Sc₃Ir₂Ni (P-3m1), cobalt substitutional on iridium (site 2 of 3), 1 in 12 by MACE-MPA-0 (machine-learned potential) -> ΔE_sub 1.21 eV
Y8Ge5Sn (I-4), Sb substituting for Ge (site 1 of 2), 1 in 10 by HSE06 hybrid DFT -> ΔE_sub -0.32 eV
pseudobrookite-type MgTi₂O₅, tantalum substitutional on magnesium, 1 in 6 by DFT-LDA (remark: doubtful: it includes the strain energy of another functional's geometry) -> ΔE_sub 1.57 eV
Pb3SnSe3Te (Amm2), Na substituting for Pb (next to 4 Se and 2 Te), 1 in 12 by HSE06 hybrid DFT (remark: doubtful: it includes the strain energy of another functional's geometry) -> ΔE_sub -0.60 eV
Hf₅C₄O (C2/m), phosphorus substitutional on carbon (site 1 of 2), 1 in 12 by DFT (PBEsol) -> ΔE_sub 1.06 eV
Sc₂RhGa₃ (P6₃/mmc), cadmium substitutional on gallium, 1 in 18 by SG4 (remark: doubtful: it includes the strain energy of another functional's geometry) -> ΔE_sub 1.12 eV
211 MAX phase Ta₂AlC, iron substitutional on aluminum, 1 in 8 by MS1 (remark: doubtful: it includes the strain energy of another functional's geometry) -> ΔE_sub 1.12 eV
chalcopyrite MgGeAs₂, indium substitutional on germanium, 1 in 8 by DFT (PBEsol) -> ΔE_sub 0.49 eV
PtS (P4₂/m), iodine substitutional on sulfur, 1 in 16 by MACE-MPA-0 (machine-learned potential) -> ΔE_sub 1.76 eV
UPS (P4/nmm), nitrogen substitutional on sulfur, 1 in 8 by MS-B86bl (remark: doubtful: it includes the strain energy of another functional's geometry) -> ΔE_sub 1.31 eV
RuNi₃Al₄ (Cmmm), gold substitutional on ruthenium, 1 in 4 by SevenNet-l3i5 (machine-learned potential) -> ΔE_sub 1.60 eV
Ti₃Cu₄ (I4/mmm), tungsten substitutional on titanium (10-fold site), 1 in 15 by r2SCAN meta-GGA -> ΔE_sub 1.75 eV
CaSiN₂ (I-42d), antimony substitutional on silicon, 1 in 16 by r2SCAN meta-GGA -> ΔE_sub 6.42 eV
YAlO3 (Pnma), C substituting for O (5-fold site), 1 in 24 by HSE06 hybrid DFT -> ΔE_sub 9.36 eV
Zr₅Ge₃ (P6₃/mcm), titanium substitutional on zirconium (15-fold site), 1 in 20 by PET-OMAD-S (machine-learned potential) -> ΔE_sub 0.57 eV
Zr₅Al₂Sb (Fmmm), bismuth substitutional on antimony, 1 in 4 by r2SCAN meta-GGA -> ΔE_sub 0.89 eV